Computed values

HISS predicts that In on Hf's site near the interface of amorphous HfO2 on amorphous InGaZn4O7 (1.1 Å into the amorphous HfO2 from interface 2, at a site bonded to 6 O) (remark: one site in one model; involves a charge at which the stack's own anions bond to each other; not converged with the cell's size; the same calculation in HSE06 missed its lab check) has a transition level above valence band of amorphous InGaZn4O7 (+1/-1) of 1.82 eV.

HISS predicts that substitutional N on an O site near the amorphous Al2O3/amorphous InGaZn4O7 interface (site in the amorphous Al2O3 film, 2.3 Å off interface 1, CN = 4 (Al)) (remark: one site in one model; includes a wider rearrangement of the stack; not converged with the cell's size; the same calculation in HSE06 missed its lab check) has a transition level above valence band of amorphous InGaZn4O7 (+4/0) of 2.38 eV.